formula; symmetry; case; functional; remark; mean electron effective mass [m_e]
monoclinic TiGeSiO6; P2; -1.2% uniaxial deformation along [001]; r²SCAN; -; 3.30
tetragonal NaBaHfBiO6; P42/mmc; -; PBE; doubtful; 0.31
monoclinic GaAlO3; Cm; -0.8% biaxial strain parallel to (001); vdW-DF-C09; -; 0.30
Ba3HfTi2O9; Pmm2; +1.6% uniaxial strain along [010], other dimensions held; PBE; -; 0.84
monoclinic ordered Ge0.25Si0.75O2; C2/m; +1% (001) biaxial strain, out-of-plane dimension fixed; PBEsol; -; 0.42
monoclinic Pb2MoO5; C2/m; +2% uniaxial deformation along [010]; LAK; -; 1.10
YNbO4; P-4m2; at 8 GPa; PBEsol; doubtful; 0.58
Na3TaO8; I-42m; -; mBJ; -; 5.09